Computed values

PBEsol run on TbMnCoSi2 (I-4m2) finished: crystal density = 7.506 g/cm^3, average nearest-neighbor distance ⟨dNN⟩ = 2.421 angstrom, mean Mn–neighbor distance (4 nearest neighbors) = 2.275 angstrom, mean Co–neighbor distance (4 nearest neighbors) = 2.275 angstrom
PBEsol run on CdCl3 (C2) finished: crystal density = 2.842 g/cm^3, average nearest-neighbor distance ⟨dNN⟩ = 2.391 angstrom, Cl-site bond length averaged over the 2 nearest neighbours = 2.406 angstrom
r2SCAN run on CSi2 (Imm2) finished: crystal density = 2.924 g/cm^3, average nearest-neighbor distance ⟨dNN⟩ = 1.978 angstrom, lattice parameter along the a axis = 3.208 angstrom, unit cell dimension b = 10.09 angstrom, unit-cell parameter c = 4.786 angstrom, C-site bond length averaged over the 4 nearest neighbours = 1.929 angstrom
r2SCAN run on ordered Sr1.5Ca0.5Ga (P4/mmm) finished: crystal density = 3.448 g/cm^3, average nearest-neighbor distance ⟨dNN⟩ = 3.430 angstrom, lattice parameter along the a axis = 3.934 angstrom, unit-cell parameter c = 13.77 angstrom, Ga-site bond length averaged over the 8 nearest neighbours = 3.362 angstrom
r2SCAN run on In4AsN3 (Pm-3m) finished: crystal density = 7.756 g/cm^3, average nearest-neighbor distance ⟨dNN⟩ = 2.489 angstrom, lattice parameter along the a axis = 4.978 angstrom, mean N–neighbor distance (6 nearest neighbors) = 2.489 angstrom, mean As–neighbor distance (6 nearest neighbors) = 2.489 angstrom
r2SCAN run on RuTiSi2 (Pmn21) finished: crystal density = 6.168 g/cm^3, average nearest-neighbor distance ⟨dNN⟩ = 2.454 angstrom, lattice parameter along the a axis = 3.814 angstrom, unit cell dimension b = 6.008 angstrom, unit-cell parameter c = 4.820 angstrom, Ru-site bond length averaged over the 7 nearest neighbours = 2.483 angstrom
r2SCAN run on CoLaSi (I41md) finished: crystal density = 6.217 g/cm^3, average nearest-neighbor distance ⟨dNN⟩ = 2.537 angstrom, lattice parameter along the a axis = 4.242 angstrom, unit-cell parameter c = 13.41 angstrom, Co-site bond length averaged over the 3 nearest neighbours = 2.346 angstrom
r2SCAN run on MnNi2 (Fd-3m) (remark: not the ground state) finished: crystal density = 7.923 g/cm^3, average nearest-neighbor distance ⟨dNN⟩ = 2.472 angstrom, lattice parameter along the a axis = 6.611 angstrom, Mn-site bond length averaged over the 16 nearest neighbours = 2.771 angstrom